Calculated properties

Formula	Space group	System	measured	Theory	Calculated band gap [eV]
Ruddlesden–Popper Sr2FeO3F	-	+1% biaxial strain in the (001) plane, other dimensions held	-	r²SCAN	0.00
tetragonal CdTi4P4S	I4/mmm, #139	at 16 GPa	-	TPSS	0.00
monoclinic ordered Ge0.3Si0.7	Cm, #8	-	Ge0.3Si0.7 (alloy, amorphous): optical gap 1.5 eV (film, hydrogenated amorphous alloy)	HSE06@PBE	0.99
cubic HfO2	Fm-3m	-	HfO2 (monoclinic, P21/c): band gap 5.7 eV	HSE06@PBE	5.57